DFT results

r2SCAN+U gives Ca2ScMoO6 (space group P2_1/c) a vibrational free energy at 50 K of 63 meV per atom, a vibrational free energy at 100 K of 62 meV per atom, a vibrational free energy at 200 K of 54 meV per atom, a vibrational free energy at 298 K of 38 meV per atom, a vibrational free energy at 600 K of -48 meV per atom and a vibrational free energy at 1000 K of -219 meV per atom.

r2SCAN+rVV10 predicts that Cs2(N3)Br (space group P4/mbm) has a vibrational free energy at 50 K of 61 meV per atom, a vibrational free energy at 100 K of 54 meV per atom, a vibrational free energy at 200 K of 28 meV per atom, a vibrational free energy at 298 K of -8 meV per atom, a vibrational free energy at 600 K of -155 meV per atom and a vibrational free energy at 1000 K of -405 meV per atom.

r2SCAN+rVV10 gives Ca2SnBr6 (space group P-31m) a vibrational free energy at 50 K of 19 meV per atom, a vibrational free energy at 100 K of 11 meV per atom, a vibrational free energy at 200 K of -19 meV per atom, a vibrational free energy at 298 K of -60 meV per atom, a vibrational free energy at 600 K of -231 meV per atom and a vibrational free energy at 1000 K of -518 meV per atom.

r²SCAN predicts that CaPt3P (space group P4/nmm) has a vibrational free energy at 50 K of 28 meV per atom, a vibrational free energy at 100 K of 23 meV per atom, a vibrational free energy at 200 K of -1 meV per atom, a vibrational free energy at 298 K of -36 meV per atom, a vibrational free energy at 600 K of -184 meV per atom and a vibrational free energy at 1000 K of -441 meV per atom.

r²SCAN predicts that GdCu2O4 (space group C2/c) has a vibrational free energy at 50 K of 63 meV per atom, a vibrational free energy at 100 K of 62 meV per atom, a vibrational free energy at 200 K of 53 meV per atom, a vibrational free energy at 298 K of 36 meV per atom, a vibrational free energy at 600 K of -52 meV per atom and a vibrational free energy at 1000 K of -224 meV per atom.

r²SCAN gives L21 Fe2TiSi a vibrational free energy at 50 K of 55 meV per atom, a vibrational free energy at 100 K of 55 meV per atom, a vibrational free energy at 200 K of 48 meV per atom, a vibrational free energy at 298 K of 32 meV per atom, a vibrational free energy at 600 K of -54 meV per atom and a vibrational free energy at 1000 K of -226 meV per atom.

r²SCAN gives Tb3CuSiS7 (space group P6_3) a vibrational free energy at 50 K of 41 meV per atom, a vibrational free energy at 100 K of 38 meV per atom, a vibrational free energy at 200 K of 22 meV per atom, a vibrational free energy at 298 K of -4 meV per atom, a vibrational free energy at 600 K of -124 meV per atom and a vibrational free energy at 1000 K of -341 meV per atom.

r²SCAN predicts that GeSi2S6 (space group C2/c) has a vibrational free energy at 50 K of 51 meV per atom, a vibrational free energy at 100 K of 48 meV per atom, a vibrational free energy at 200 K of 34 meV per atom, a vibrational free energy at 298 K of 12 meV per atom, a vibrational free energy at 600 K of -96 meV per atom and a vibrational free energy at 1000 K of -296 meV per atom.

r²SCAN gives CaMn4Al8 (space group I4/mmm) a vibrational free energy at 50 K of 43 meV per atom, a vibrational free energy at 100 K of 41 meV per atom, a vibrational free energy at 200 K of 30 meV per atom, a vibrational free energy at 298 K of 8 meV per atom, a vibrational free energy at 600 K of -98 meV per atom and a vibrational free energy at 1000 K of -298 meV per atom.

r2SCAN+rVV10 predicts that CH4N3Rb (space group Pnma) has a vibrational free energy at 50 K of 199 meV per atom, a vibrational free energy at 100 K of 197 meV per atom, a vibrational free energy at 200 K of 189 meV per atom, a vibrational free energy at 298 K of 176 meV per atom, a vibrational free energy at 600 K of 115 meV per atom and a vibrational free energy at 1000 K of -5 meV per atom.

r²SCAN gives V3Co20B6 (space group Fm-3m) a vibrational free energy at 50 K of 53 meV per atom, a vibrational free energy at 100 K of 52 meV per atom, a vibrational free energy at 200 K of 42 meV per atom, a vibrational free energy at 298 K of 24 meV per atom, a vibrational free energy at 600 K of -71 meV per atom and a vibrational free energy at 1000 K of -255 meV per atom.

r2SCAN+U gives Rb2CrF6 (space group Fm-3m) a vibrational free energy at 50 K of 45 meV per atom, a vibrational free energy at 100 K of 40 meV per atom, a vibrational free energy at 200 K of 22 meV per atom, a vibrational free energy at 298 K of -6 meV per atom, a vibrational free energy at 600 K of -131 meV per atom and a vibrational free energy at 1000 K of -355 meV per atom.

r²SCAN predicts that Bi5CuS8 (space group C2) has a vibrational free energy at 50 K of 26 meV per atom, a vibrational free energy at 100 K of 20 meV per atom, a vibrational free energy at 200 K of -5 meV per atom, a vibrational free energy at 298 K of -40 meV per atom, a vibrational free energy at 600 K of -193 meV per atom and a vibrational free energy at 1000 K of -455 meV per atom.

r2SCAN+rVV10 gives α-N (space group Pa-3) a vibrational free energy at 50 K of 82 meV per atom, a vibrational free energy at 100 K of 72 meV per atom, a vibrational free energy at 200 K of 37 meV per atom, a vibrational free energy at 298 K of -7 meV per atom, a vibrational free energy at 600 K of -181 meV per atom and a vibrational free energy at 1000 K of -463 meV per atom.

r²SCAN predicts that MnGaGe (space group P4/nmm) has a vibrational free energy at 50 K of 28 meV per atom, a vibrational free energy at 100 K of 24 meV per atom, a vibrational free energy at 200 K of 4 meV per atom, a vibrational free energy at 298 K of -27 meV per atom, a vibrational free energy at 600 K of -166 meV per atom and a vibrational free energy at 1000 K of -410 meV per atom.

r²SCAN predicts that CsBO2 (space group R-3c) has a vibrational free energy at 50 K of 88 meV per atom, a vibrational free energy at 100 K of 84 meV per atom, a vibrational free energy at 200 K of 67 meV per atom, a vibrational free energy at 298 K of 43 meV per atom, a vibrational free energy at 600 K of -62 meV per atom and a vibrational free energy at 1000 K of -251 meV per atom.